Calculated properties

crystal & symmetry & case & theory & remark & hole density-of-states effective mass (HSE06) [mₑ] \\
\hline
CuAu-I Ga$_{0.5}$Al$_{0.5}$As & - & - & HSE06 with spin-orbit coupling where it matters, at 300 K & - & 0.60 \\
monoclinic RuPS & P2$_{1}$/c & - & HSE06 with spin-orbit coupling where it matters, at 300 K & - & 1.35 \\
tetragonal AgCuHgGeS$_{4}$ & I-4 & - & HSE06 with spin-orbit coupling where it matters, at 300 K & - & 1.26 \\
Cd4ZnS5 & Cmc21 & carriers: holes & HSE06 with spin-orbit coupling where it matters, at 300 K & - & 1.33 \\
monoclinic OsSbS & P2$_{1}$/c & - & HSE06 with spin-orbit coupling where it matters, at 300 K & - & 2.62 \\
BaTbAgS3 & C2/m & - & HSE06 with spin-orbit coupling where it matters, at 300 K & without spin-orbit coupling & 1.17 \\
orthorhombic Cu$_{2}$CdGeS$_{4}$ & - & - & HSE06 with spin-orbit coupling where it matters, at 300 K & - & 1.07 \\
monoclinic Ag$_{2}$CdGeTe$_{3}$Se & Cm & - & HSE06 with spin-orbit coupling where it matters, at 300 K & - & 0.36 \\
tetragonal Hg$_{3}$BeS$_{4}$ & I-42m & - & HSE06 with spin-orbit coupling where it matters, at 300 K & - & 1.32 \\
monoclinic ordered AgGaSe$_{1.5}$S$_{0.5}$ & C2 & - & HSE06 with spin-orbit coupling where it matters, at 300 K & - & 0.68 \\
chalcopyrite MgSiAs$_{2}$ & I-42d & - & HSE06 with spin-orbit coupling where it matters, at 300 K & - & 0.35 \\
thiogallate-type Hg$_{2}$SnSe$_{4}$ & - & - & HSE06 with spin-orbit coupling where it matters, at 300 K & - & 0.55 \\
CuCd2GaTe4 & I-42m & - & HSE06 with spin-orbit coupling where it matters, at 300 K & - & 0.44 \\
tetragonal ordered PtSe$_{0.25}$S$_{0.75}$ & P-4m2 & - & HSE06 with spin-orbit coupling where it matters, at 300 K & - & 0.90 \\
tetragonal RbMgP & P4/nmm & carriers: holes & HSE06 with spin-orbit coupling where it matters, at 300 K & - & 1.57 \\
tetragonal ordered Ga$_{0.75}$Al$_{0.25}$P & I-42m & - & HSE06 with spin-orbit coupling where it matters, at 300 K & - & 0.96 \\